compound & symmetry & system & method & remark & result \\
\hline
monoclinic SnGeSi2O8 & Pm, #6 & N dopant on an O site (site 2 of 8), x_N = 6.25% & LDA & - & total spin magnetic moment of the cell 1 μ_B; maximum spin magnetic moment on a single atom 0.291 μ_B \\
monoclinic CaSc2Zn9 & C2/m, #12 & - & r2SCAN & - & minimum atomic pair distance r_min 2.568 angstrom \\
tetragonal TaWN & P4/nmm, #129 & Nb dopant on a Ta site, on 1 of 8 sublattice sites & LDA & doubtful: it includes the strain energy of another functional's geometry & energy of substitution -0.12 eV \\
Ba3Au3Ag2 & Cmcm & - & r2SCAN+D3(BJ)-ATM & - & heat of formation -0.60 eV/atom \\
tetragonal YGe2TaO8 & I-4m2, #119 & - & PBEsol & - & hole eff. mass (directional harmonic avg.) 2.581 mₑ; isotropic shear modulus μ (Hill approximation) 84.40 GPa; polycrystalline Young's modulus (Hill) 221.9 GPa; elastic stiffness constant C11 356.4 GPa; elastic stiffness constant C12 68.80 GPa; elastic stiffness constant C13 130.9 GPa \\
LaY4Cu5 & P4/mmm & Zr substituting for Y (site 2 of 2), 1 in 16 & r2SCAN & - & energy of substitution 0.33 eV \\
(11-20) rhombohedral ZnAlSbTe surface & R3m, #160 & d_slab = 4.3 Å & HSE06 & - & IP 5.72 eV \\
HfZrSe4 & Pc & - & rev-vdW-DF2 & doubtful & effective mass of electrons 0.84 mₑ \\
tetragonal TaNb4Cu4Si4 & I4/m, #87 & Ag dopant on a Cu site, on 1 of 8 sublattice sites & PBEsol & - & energy of substitution 0.93 eV \\
(1 0 0) orthorhombic TiVO4 surface & Pmma, #51 & d_slab = 5.7 Å & r2SCAN & - & mean nearest-neighbour distance 1.808 angstrom; film thickness t from the outermost nuclear positions 4.613 angstrom; minimum atomic pair distance r_min 1.730 angstrom \\
Mg2Cd3HgS6 & Cm & Sb substituting for S (next to 3 Cd and 1 Mg), 1 in 18 & r2SCAN & - & computed widest DOS gap near the Fermi level E_F 0.712 eV; computed HOMO-LUMO gap 0.000 eV \\
Ti2RuNiGe2 & Pmn21 & In substituting for Ge (next to 1 Ni, 3 Ru and 5 Ti), 1 in 8 & PET-MAD-S 1.6 (machine-learned potential) & - & energy of substitution 2.18 eV \\
hexagonal Ba2TlPCl2 & P-6m2, #187 & neutral antisite Tl on the Ba sublattice, cell size N_atoms = 24 & AM05 & doubtful & computed widest DOS gap near the Fermi level E_F 0.463 eV \\
cubic Ag3VSe4 & P-43m, #215 & - & HSE12s & - & computed widest DOS gap near the Fermi level E_F 1.714 eV; computed HOMO-LUMO gap 1.714 eV \\
LaGa2Ge2 & P-3m1 & (11-20) surface, 8.8 Å film & r2SCAN & - & DOS within ~0.2 eV of E_F 0.529 states/eV per atom \\
Sc3UCo6Ge2 & P3m1 & - & PBEsol & - & heat of formation -0.49 eV/atom \\
trigonal ZnCo11Al6Si12 & P31m, #157 & - & r2SCAN & - & DOS within ~0.4 eV of E_F 0.228 states/eV per atom \\
cubic LaScGa2 & Fm-3m, #225 & - & PBEsol & - & elastic stiffness constant C44 63.51 GPa; Poisson's ratio (Voigt–Reuss–Hill average) 0.260; aggregate compressional wave velocity V_P 4.482 km s⁻¹; polycrystalline transverse sound velocity 2.552 km s⁻¹; Θ_D (elastic) 301.6 K \\
RbMg4P2As & P4/mmm & neutral Mg vacancy, 32-atom cell & HLE17 & - & total spin magnetic moment of the cell 2.001 μ_B; maximum spin magnetic moment on a single atom 0.373 μ_B \\
CsTaI6 & C2/c & neutral I vacancy (site 1 of 3), 32-atom cell & DD-RSH-CAM & - & computed HOMO-LUMO gap 1.032 eV; total spin magnetic moment of the cell 1 μ_B; maximum spin magnetic moment on a single atom 0.726 μ_B \\
rhombohedral zinc cyanamide (ZnCN2) & R-3m, #166 & neutral F interstitial, 32-atom supercell, referenced to the pure elements & SevenNet-0 (machine-learned potential) & - & E_f -0.26 eV \\
tetragonal Nb5Cu4Si4 & I4/m, #87 & Au dopant on a Cu site, x_Au = 12.5% & r2SCAN & - & unit-cell parameter a 10.24 angstrom; c-axis lattice parameter 3.615 angstrom; mean dopant–neighbour distance over the 12 closest atoms 2.721 angstrom; ΔV/V (per-atom volumes) 1.839 % \\
(1 1 0) tetragonal Ti5Pd3 surface & P4/mmm, #123 & d_slab = 4.1 Å & HSE06 & doubtful: it includes the strain energy of another functional's geometry & γ_surf 1.99 J/m2 \\
orthorhombic VFePt2 & Pmmn, #59 & - & SevenNet-l3i5 (machine-learned potential) & - & heat of formation -0.43 eV/atom \\
(11-20) rhombohedral NiAgAl3 surface & R3m, #160 & d_slab = 7.1 Å & EAM (force field) & - & γ_surf 1.15 J/m2 \\
tetragonal BaMnFeAs2 & I-4m2, #119 & - & r2SCAN & doubtful & DOS within ~0.4 eV of E_F 0.633 states/eV per atom; spin polarisation near the Fermi level -13.97 % \\
tetragonal ordered Ga0.2Al0.8N & I-4, #82 & - & r2SCAN & - & average volume per atom 10.6 Å³ per atom \\
WNi2 & - & (110) thin film, ~11 Å thick ({111} of the parent cubic lattice), outermost Ni replaced by Fe & r2SCAN & - & DOS within ~0.2 eV of E_F 0.744 states/eV per atom; spin polarisation near the Fermi level -21.58 %; maximum spin magnetic moment on a single atom 2.589 μ_B \\
(1 1 0) tetragonal MnFeGa surface & I4mm, #107 & d_slab = 5.5 Å & HSE06 & doubtful: it includes the strain energy of another functional's geometry & γ_surf 0.51 J/m2 \\
Mg2Pd3Sn2 & R3m & neutral Mg-on-Pd antisite (site 1 of 3), 28-atom cell, from the pure elements & LDA & doubtful: it includes the strain energy of another functional's geometry & E_f 1.76 eV \\
(0 1 0) orthorhombic MnIr5 surface & Cmmm, #65 & d_slab = 17.0 Å & r2SCAN & - & DOS within ~0.2 eV of E_F 0.952 states/eV per atom; spin polarisation near the Fermi level 25.01 %; maximum spin magnetic moment on a single atom 3.212 μ_B \\
rhombohedral Sc2Au4ZnGa & R-3m, #166 & - & r2SCAN & - & unit-cell parameter a 4.630 angstrom; c-axis lattice parameter 22.68 angstrom; ρ_calc 11.98 g/cm³; mean nearest-neighbour distance 2.807 angstrom; minimum atomic pair distance r_min 2.784 angstrom \\